First-principles data

r2SCAN predicts that PbIr₂Nd₅ (I4/mcm, #140) (remark: 4f moments left out; the magnetic order is undecided) has a max. atomic moment of 0.04 μ_B, a spontaneous magnetization of 0.03 T and a magnitude of the spin polarization at the Fermi level of 4 %. r2SCAN gives TaTi₁₅Hf₈O₄₈ (Cm, #8) (remark: the magnetic order is undecided) a max. atomic moment of 0.28 μ_B, a spontaneous magnetization of 0.01 T and an energy by which FM order is favored over the best competing order of 0.0 meV per magnetic atom. r2SCAN gives RuSn₆La₁₇O₃₆ (P1, #1) (remark: the magnetic order is undecided) a max. atomic moment of 2.71 μ_B, a spontaneous magnetization of 0.06 T and an energy by which FM order is favored over the best competing order of 0.0 meV per magnetic atom. r2SCAN gives Y15WO18(O2)7 (Cm) (remark: the magnetic order is undecided) a max. atomic moment of 0.33 μ_B, a spontaneous magnetization of 0.02 T and an energy by which FM order is favored over the best competing order of 0.0 meV per magnetic atom. r2SCAN+U predicts that TiCr₃Li₂O₈ (R3̄m, #166) (remark: the magnetic order is undecided) has a max. atomic moment of 2.25 μ_B, a spontaneous magnetization of 0.66 T, a magnitude of the spin polarization at the Fermi level of 100 % and an energy by which FM order is favored over the best competing order of 4 meV per magnetic atom. r2SCAN+rVV10 gives MnRb₂F₈ (Pnma, #62) (remark: the magnetic order is undecided) a max. atomic moment of 1.33 μ_B, a spontaneous magnetization of 0.07 T and an energy by which FM order is favored over the best competing order of 0.0 meV per magnetic atom. HSEsol predicts that MgCu₈Sr₇O₁₆ (C2/m, #12) has a max. atomic moment of 0.63 μ_B and a spontaneous magnetization of 0.00 T. r2SCAN predicts that Mo₁₂Sc₇AuO₄₈ (P1, #1) (remark: the magnetic order is undecided) has a max. atomic moment of 0.90 μ_B, a spontaneous magnetization of 0.02 T and an energy by which FM order is favored over the best competing order of 0.0 meV per magnetic atom. r2SCAN+U predicts that CrCaP₂O₇ (P1̄, #2) has a max. atomic moment of 3.11 μ_B, a spontaneous magnetization of 0.00 T and an energy by which FM order is favored over the best competing order of -9 meV per magnetic atom. r2SCAN predicts that Mn₃Mo₃B₄ (Amm2, #38) (remark: the magnetic order is undecided) has a max. atomic moment of 2.48 μ_B, a spontaneous magnetization of 0.00 T, a magnitude of the spin polarization at the Fermi level of 0.00 % and an energy by which FM order is favored over the best competing order of -1 meV per magnetic atom. PBE0 gives MnZr₇P₁₆O₅₆ (P1̄, #2) (remark: the magnetic order is undecided) a max. atomic moment of 2.52 μ_B and a spontaneous magnetization of 0.03 T. r2SCAN predicts that RhCoTi₂ (P4/mmm, #123) has a max. atomic moment of 1.56 μ_B, a spontaneous magnetization of 0.00 T, a magnitude of the spin polarization at the Fermi level of 0.00 % and an energy by which FM order is favored over the best competing order of -12 meV per magnetic atom. r2SCAN predicts that Ga₃Ni₁₂W (P4/mmm, #123) (remark: the magnetic order is undecided) has a max. atomic moment of 0.44 μ_B, a spontaneous magnetization of 0.08 T, a magnitude of the spin polarization at the Fermi level of 55 % and an energy by which FM order is favored over the best competing order of 0.0 meV per magnetic atom. r2SCAN gives Ni₄CdO₈ (R3̄m, #166) a max. atomic moment of 1.62 μ_B, a spontaneous magnetization of 0.00 T, a magnitude of the spin polarization at the Fermi level of 0.00 % and an energy by which FM order is favored over the best competing order of -20 meV per magnetic atom. r2SCAN gives LaMg2Ni9 (R-3m) a max. atomic moment of 0.45 μ_B, a spontaneous magnetization of 0.23 T, a magnitude of the spin polarization at the Fermi level of 50 % and an energy by which FM order is favored over the best competing order of 12 meV per magnetic atom. r2SCAN predicts that Hg15Cd16OsO16Se16 (P1) (remark: the magnetic order is undecided) has a max. atomic moment of 0.31 μ_B, a spontaneous magnetization of 0.01 T, a magnitude of the spin polarization at the Fermi level of 26 % and an energy by which FM order is favored over the best competing order of 4 meV per magnetic atom.